{"compound": "V₂MoO₈(010) (Cmm2) on an InP(111)B (F4̄3m) substrate", "method": "r2SCAN+rVV10 with HSE06 band edges", "Ev(film) - Ev(substrate) [eV]": -1.56, "Ec(film) - Ec(substrate) [eV]": -0.999}
{"compound": "B(112̄0) (R3̄m) on a BaSnO₃(110) (Pm3̄m) substrate", "method": "r2SCAN+rVV10 with HSE06 band edges", "Ev(film) - Ev(substrate) [eV]": 3.18, "Ec(film) - Ec(substrate) [eV]": 2.65}
{"compound": "Ag₂BaSnS₄(001) (I222) on a ThNiSn(110) (F4̄3m) substrate", "method": "r2SCAN+rVV10 with HSE06 band edges", "Ev(film) - Ev(substrate) [eV]": -0.321, "Ec(film) - Ec(substrate) [eV]": 0.767}
{"compound": "BeO(112̄0) (P6₃mc) on a CaS(100) (Fm3̄m) substrate", "method": "r2SCAN+rVV10 with HSE06 band edges", "Ev(film) - Ev(substrate) [eV]": -3.09, "Ec(film) - Ec(substrate) [eV]": 3.11}